DFT results

Formula & Symmetry & System & Method & Remark & Density of states within about 0.4 eV of the Fermi level [states/eV per atom] \\
\hline
trigonal Hf4S3Se4Te & P3m1 & Zr_Hf defect (site 2 of 4), 6.25% Zr doping & optB88-vdW & doubtful: the k-mesh, or the interpolation on it, may be too coarse & 0.169 \\